Computed values

Q: What does HSEsol give for Pt₃Cu₂ intermetallic (space group #166) (under 16 GPa)?
A: The calculated electronic band gap is 0.00 eV.